Computed values

formula; system; functional; remark; net per-cycle Hf growth at 100 °C [atoms/nm²]; net per-cycle Si growth at 100 °C [atoms/nm²]; net per-cycle Hf growth at 300 °C [atoms/nm²]; net per-cycle Si growth at 300 °C [atoms/nm²]; net per-cycle Hf growth at 400 °C [atoms/nm²]; net per-cycle Si growth at 400 °C [atoms/nm²]
thermal ALD of HfSi from the precursor HfCl4 with SiHCl3 as second and H2 as third reactant on Si-terminated HfSi(210) (axes b < c < a); doses: 10 Pa for 2 s then 100 Pa for 10 s then 100 Pa for 10 s, with 5 s purges; a mean-field microkinetic model on rev-vdW-DF2 (worse than guessing on published processes); "this model missed its lab check; some by-products' volatility is assumed; no growth of HfSi; that may be false, as this functional puts deposition too far uphill"; 0.00; 0.0053; 0.00; 0.00; 0.00; 0.00